Simulation summary

kesterite copper zinc germanium selenide, neutral germanium vacancy defect, calculated in a cell of 32 atoms; DFT (LDA); mean outward NN displacement Δr around the defect -0.177 Å; displacement d_max of the most displaced host atom 0.190 Å
HfZr2TiN4 (R3m), neutral Zr-on-Ti antisite, 32-atom cell; DFT-r2SCAN; mean outward NN displacement Δr around the defect 0.050 Å; displacement d_max of the most displaced host atom 0.056 Å